First-principles data

| Compound | Case | Theory | Zero-point correction to the activation barrier (from the adsorbed state) [eV] | Zero-point correction to the transition-state energy (relative to the separated reactants) [eV] | Zero-point correction to the adsorption energy before reaction [eV] | Zero-point correction to the reaction energy (from the separated reactants to the separated products) [eV] |
|---|---|---|---|---|---|---|
| α-cristobalite SiO2(101) with 4.9 single silanols per nm² | reaction O-H* + ReF6 → O-ReF5* + HF (first ligand exchange), 1.63 nm² cell | r2SCAN+rVV10 | -0.05 | -0.04 | 0.01 | -0.06 |